Calculated properties

Calculations on CuZn6Be8InS16 in R3m with DFT (r2SCAN) yield a shear modulus of 44 GPa and a Young's modulus of 112 GPa.
Calculations on NiP in P63/mmc, #194 with DFT (r2SCAN) yield a shear modulus of 72 GPa and a Young's modulus of 190 GPa.
Calculations on Pd2IrSbTe2 in Pnma, #62 with DFT (r2SCAN) yield a shear modulus of 32 GPa and a Young's modulus of 88 GPa.
Calculations on ThPaO4 in Fd-3m, #227 with DFT (r2SCAN) yield a shear modulus of 94 GPa and a Young's modulus of 242 GPa.
With DFT (PBEsol), we obtain for PdSi9 in R-3m, #166 a shear modulus of 49 GPa and a Young's modulus of 127 GPa.
Calculations on La2NiO4 in P42/ncm, #138 with r²SCAN+U yield a shear modulus of 55 GPa and a Young's modulus of 145 GPa.
With DFT (PBEsol), we obtain for Hf4VTe4 in I4/m, #87 a shear modulus of 35 GPa and a Young's modulus of 93 GPa.
With DFT (r2SCAN), we obtain for Nd3CuO6 in P2/m, #10 a shear modulus of 50 GPa and a Young's modulus of 133 GPa.
Calculations on Mg3Hf3Ni15Si7 in R3m with DFT (r2SCAN) yield a shear modulus of 92 GPa and a Young's modulus of 233 GPa.
With r²SCAN+rVV10, we obtain for La3ZnAlSeS6 in P21, #4 a shear modulus of 32 GPa and a Young's modulus of 82 GPa.
Calculations on KTi2As2O in I4/mcm with DFT (r2SCAN) yield a shear modulus of 32 GPa and a Young's modulus of 79 GPa.
With DFT (r2SCAN), we obtain for ZnTa2O6 in P-31m, #162 a shear modulus of 70 GPa and a Young's modulus of 186 GPa.
Calculations on KIr4Al3Ge in P4/nmm, #129 with r²SCAN+rVV10 yield a shear modulus of 45 GPa and a Young's modulus of 108 GPa.
Calculations on TiNb7N12 in Pm, #6 with DFT (r2SCAN) yield a shear modulus of 162 GPa and a Young's modulus of 415 GPa.
Calculations on Cs3Ta2As4O12I in R-3 with DFT (r2SCAN) yield a shear modulus of 17 GPa and a Young's modulus of 42 GPa.
Calculations on SbS2 in C2/m, #12 with r²SCAN+rVV10 yield a shear modulus of 17 GPa and a Young's modulus of 42 GPa.
With DFT (r2SCAN), we obtain for Cs3P7 in Cm, #8 a shear modulus of 4 GPa and a Young's modulus of 11 GPa.
Calculations on ThNiBN in P4/nmm, #129 with r²SCAN+rVV10 yield a shear modulus of 105 GPa and a Young's modulus of 271 GPa.
Calculations on Rb2TiCl4 in C2/c, #15 with r²SCAN+U yield a shear modulus of 8 GPa and a Young's modulus of 20 GPa.
Calculations on Pd3Zn23 in Pm with DFT (r2SCAN) yield a shear modulus of 47 GPa and a Young's modulus of 124 GPa.
Calculations on Pt2AgCd in R-3m with r²SCAN+rVV10 yield a shear modulus of 53 GPa and a Young's modulus of 144 GPa.
Calculations on Mg3CdB16 in Pm with r²SCAN+rVV10 yield a shear modulus of 121 GPa and a Young's modulus of 292 GPa.
Calculations on Ag2Si2O5 in I4/mcm, #140 with DFT (r2SCAN) yield a shear modulus of 12 GPa and a Young's modulus of 34 GPa.
With r²SCAN+rVV10, we obtain for HfZrO4 in P-4m2, #115 a shear modulus of 74 GPa and a Young's modulus of 198 GPa.